compound	symmetry	system	functional	remark	vertical photoionization energy (electron release from charge -2) [eV]
monoclinic HfO2	P21/c	Os on Hf's site, net spin 1 μB at charge -1 and 0 μB at charge -2	r²SCAN	such energies were too low in their lab check	1.86